Crystal, Symmetry, Case, Functional, Remark, Result
orthorhombic LaScO3, Pnma, -, WC, doubtful: it includes the strain energy of another functional's geometry, relative energy vs. the I4/mcm polymorph -43.11 meV atom⁻¹
GaBP2, R3m, "biaxial ε∥ = +1%, (0001) plane", PET-OMAD-S (machine-learned potential), -, minimum optical phonon frequency ω_min at the Γ point (imaginary modes negative) 115.6 1/cm
In2CTe, R3m, "biaxial ε∥ = -2%, (0001) plane", GGA-PBE, -, computed band gap 0.0 eV
Al3YLa2O9, P-3m1, +1.6% axial strain in the [11-20] direction, GGA-PBE, -, mean atomic volume 11 Å³/atom
ordered CoGe0.5Si0.5, P2_1/m, -, optB86b-vdW, -, computed band gap 0.0 eV
SrLaFeTiO6, F-43m, -1.5% uniaxial strain along [111], LAK, -, magnetic moment per atom 0.2 μB/atom
ordered InSe0.5S0.5, -, two-dimensional (2D) nanosheet, DFT-LDA, doubtful, ionization energy 6.5 eV
Nb2Ti3N5, R-3m, "(10-10)-plane biaxial strain: -3.6%, cell clamped out of plane", PW91, -, computed band gap 0.0 eV